HSE06 run on InFeB₂O₆ (space group R-3, no. 148), uniaxial [11-20] strain of +2%, laterally clamped (remark: not the ground state) finished: calculated band gap = 3.46 eV